TPSS predicts that HfPd₂Cu (space group P4/mmm) (remark: doubtful: it includes the strain energy of another functional's geometry) has an enthalpy of formation of -0.56 eV/atom. r²SCAN predicts that ordered LuSe₀.₂₅S₀.₇₅ (space group Cmmm) has a density of 9.024 g/cm³, a mean NN distance of 2.662 angstrom, a unit-cell edge length a of 7.717 angstrom, a unit-cell parameter b of 10.88 angstrom, a c of 3.835 angstrom and an average nearest-neighbor distance at the 6-coordinate Lu site of 2.723 angstrom. AM05 predicts that TiNiCo₂ (space group P4/mmm) (under 7.5 GPa) has a calculated E_g of 0.00 eV. HSE06+D3(BJ) predicts that C₈H₈Fe₂N₈O₄S₂ (space group P1̄) (under 0.5 GPa) (remark: doubtful: the cell isn't fully relaxed) has a calculated E_g of 2.61 eV.